Calculated properties

formula	case	functional	remark	lower estimate of log10 of the relative uptake rate, Mo(110) vs. SiO<sub>2</sub>, at T = 150 °C	lower estimate of log10 of the relative uptake rate, Mo(110) vs. SiO<sub>2</sub>, at T = 250 °C	lower estimate of log10 of the relative uptake rate, Mo(110) vs. SiO<sub>2</sub>, at T = 350 °C	upper limit of the log10 uptake-rate ratio Mo(110)/SiO<sub>2</sub> at 150 °C	upper limit of the log10 uptake-rate ratio Mo(110)/SiO<sub>2</sub> at 250 °C	upper limit of the log10 uptake-rate ratio Mo(110)/SiO<sub>2</sub> at 350 °C
bare Mo(110) versus amorphous SiO2 with 4.1 OH per nm²	initial uptake of HfCl4 after the inhibitor ethanol (100 Pa; a layer with a one-molecule gap in each cell wherever it stays), precursor at 10 Pa	transition-state theory on optB88-vdW//r2SCAN+rVV10 (no better than guessing on published processes)	r2SCAN+rVV10 missed its lab check on sticking probabilities; first steps on ideal surfaces, not a film's selectivity; one patch of a glass that a learned potential made; the limits are for a further step that takes 1 s or no time; the slab has a lower form; this approach missed its lab check on selectivity; uptake on Mo(110) is rough	-13.3	-14.0	-14.4	-7.0	-6.4	-5.9